| crystal | space group | system | functional | remark | result |
|---|---|---|---|---|---|
| bixbyite In2O3 | Ia-3 | Zn on In's site next to Zr on In's site, charge 0, on the In site with 6 O at 2.18 Å and the In site with 6 O at 2.13 to 2.23 Å, atom: Zr with 6 O at 2.04 to 2.21 Å, part of the defect | PBEsol ΔSCF on r2SCAN geometries | such values missed their lab check, which had only other elements | ΔEB(Zr 3d) relative to Zr_In (q = +1) -0.45 eV |
| Hf0.5Zr0.5O2/SiO2 on Si(001) | - | Zr atom (bonded to 6 O at 1.96 to 2.17 Å; 2.6 Å from the defect's centre; 0.2 Å into the amorphous SiO2 from the SiO2/Hf0.5Zr0.5O2 interface nearest the channel's lower face) at an O vacancy (charge 0; 0.8 Å into the amorphous SiO2 from the SiO2/Hf0.5Zr0.5O2 interface nearest the channel's lower face) in a stack | HSE06 ΔSCF | atoms' shifts narrowly missed their lab check; one small model of the interface; atoms move off their sites; without the defect, a final state kept from drawing electrons into an empty level; a final state kept from drawing electrons into an empty level | change in the same atom's Zr 3d binding energy on introducing the defect -0.01 eV |
| monoclinic ZrO₂ | - | complex formed by tantalum replacing zirconium and a vacancy on the oxygen sublattice (Ta(Zr)–V(O)), charge -1, on the O site with 4 Zr at 2.15 to 2.27 Å, atom: Zr with 6 O at 2.11 to 2.23 Å, 2.1 Å from the defect | PBEsol ΔSCF on r2SCAN geometries | such values missed their lab check, which had only other elements; less sure, as charge may have moved towards the hole | Zr 3d core-level shift relative to the perfect crystal -1.55 eV |
| Hf₀.₅Zr₀.₅O₂ (orthorhombic, (100) orientation) on SiO₂ (amorphous) | - | Zr atom (bonded to 1 F at 2.13 Å and 6 O at 2.13 to 2.34 Å; bonded to the added F; 1.6 Å into the orthorhombic Hf0.5Zr0.5O2 from the interface) at an O vacancy with added F (charge 0; spin moment 1 μB; 0.7 Å into the orthorhombic Hf0.5Zr0.5O2 from the interface) in a stack | PBEsol ΔSCF on HSE06 geometries | atoms' shifts narrowly missed their lab check; one small model of the interface; the alloy is an ordered stand-in; the mean of any spin-split line | change in the same atom's Zr 3d binding energy on introducing the defect -0.85 eV |
| orthorhombic Hf₀.₅Zr₀.₅O₂ thin film between (111)-oriented TiN electrodes, with 5.6 additional oxygen atoms per square nanometer | - | Zr atom (bonded to 6 O at 2.08 to 2.40 Å and 1 N at 2.10 Å; bonded to the added N; 2.7 Å into the orthorhombic Hf0.5Zr0.5O2 from the electrode's outer plane that the polarization points away from) at N on O's site (1.3 Å outside the electrode's outer plane that the polarization points away from) in a stack | PBEsol ΔSCF on r2SCAN geometries | atoms' shifts narrowly missed their lab check; one small model of the interface; the oxide has a head-to-head domain wall; without the defect, a final state screened by an electron from the metal, up to 1 eV under the poorly screened one; a final state screened by an electron from the metal, up to 1 eV under the poorly screened one | change in the same atom's Zr 3d binding energy on introducing the defect -0.37 eV; ΔEB^initial(Zr 3d) vs. the same atom without the defect -0.44 eV; contribution of final-state screening to the zirconium 3d XPS shift compared with the same atom without the defect 0.07 eV |
| amorphous SiO₂ with an amorphous ZrO₂ overlayer | - | Zr atom (bonded to 7 O at 1.98 to 2.39 Å; 2.9 Å from the defect's centre; 0.9 Å into the amorphous ZrO2 from the interface) at an O vacancy (charge +1; spin moment 1 μB; 2.8 Å into the amorphous ZrO2 from the interface) in a stack | r2SCAN ΔSCF on HSE06 geometries | atoms' shifts narrowly missed their lab check; one small model of the interface; the mean of any spin-split line; includes a wider rearrangement of the stack; atoms move off their sites | change in the same atom's Zr 3d binding energy on introducing the defect -0.89 eV |